Computed values

C3A (I4/mmm) | r2SCAN+rVV10 | crystallographic density D_x 3.58 g/cc | formation energy with respect to competing phases 39 meV atom⁻¹ | cohesion energy 6.15 eV atom⁻¹ [experiment: Ca3Al2O6 (β, Pa-3): density = 3.04 g/cm³]
CrSi2-type niobium digermanide | r2SCAN | crystallographic density D_x 8.15 g/cc | formation energy with respect to competing phases -35 meV atom⁻¹ | cohesion energy 5.05 eV atom⁻¹ | DOS at the Fermi level 0.47 per eV per atom [experiment: density = 8.295 g/cm³ (CrSi2 type, X-ray density)]
beryllium diboride (P6_3mc) | r2SCAN | crystallographic density D_x 2.22 g/cc | formation energy with respect to competing phases 59 meV atom⁻¹ | cohesion energy 5.44 eV atom⁻¹ | DOS at the Fermi level 0.08 per eV per atom [experiment: BeB2 (phase not stated): density = 2.42 g/cm³ (theoretical density)]
CsPaI6 (R-3m) | r2SCAN+rVV10 | crystallographic density D_x 4.90 g/cc | formation energy with respect to competing phases -21 meV atom⁻¹ | cohesion energy 3.27 eV atom⁻¹
MgSb2I2 (P-3m1) | r2SCAN+rVV10 | crystallographic density D_x 4.91 g/cc | formation energy with respect to competing phases 37 meV atom⁻¹ | cohesion energy 2.76 eV atom⁻¹
Ti2TaWC4 (R-3m) | r2SCAN | crystallographic density D_x 10.14 g/cc | formation energy with respect to competing phases 67 meV atom⁻¹ | cohesion energy 7.66 eV atom⁻¹ | DOS at the Fermi level 0.33 per eV per atom
Pd2AgAu2 (Cmmm) | r2SCAN | crystallographic density D_x 14.49 g/cc | formation energy with respect to competing phases -1 meV atom⁻¹ | cohesion energy 3.68 eV atom⁻¹ | DOS at the Fermi level 0.29 per eV per atom
beta-bismuth trioxide | r2SCAN+rVV10 | crystallographic density D_x 9.25 g/cc | formation energy with respect to competing phases 13 meV atom⁻¹ | cohesion energy 4.06 eV atom⁻¹ [experiment: density = 9.14 g/cm³ (β, tetragonal); Bi2O3 (P21/c): cohesive energy = 1735.6 kJ/mol (298 K, standard enthalpy of atomisation)]
half-Heusler NbCoSb | r2SCAN | crystallographic density D_x 8.64 g/cc | formation energy with respect to competing phases 159 meV atom⁻¹ | cohesion energy 4.76 eV atom⁻¹ | DOS at the Fermi level 1.14 per eV per atom [experiment: density = 8.866 g/cm³ (half-Heusler, polycrystal, from lattice constant, hot pressed at 1100 C, X-ray density)]
In6Sn5 (I4/mmm) | r2SCAN | crystallographic density D_x 7.26 g/cc | cohesion energy 2.69 eV atom⁻¹ | DOS at the Fermi level 0.48 per eV per atom
aluminum trichloride (R-3c) | r2SCAN | crystallographic density D_x 2.72 g/cc | formation energy with respect to competing phases 147 meV atom⁻¹ | cohesion energy 3.49 eV atom⁻¹ [experiment: AlCl3 (C2/m): cohesive energy = 333.6 kcal/mol; AlCl3 (monoclinic, C2/m): density = 2.48 g/cm³ (calculated from unit cell)]
TaVW5Re (R3m) | r2SCAN | crystallographic density D_x 17.78 g/cc | formation energy with respect to competing phases 42 meV atom⁻¹ | DOS at the Fermi level 0.32 per eV per atom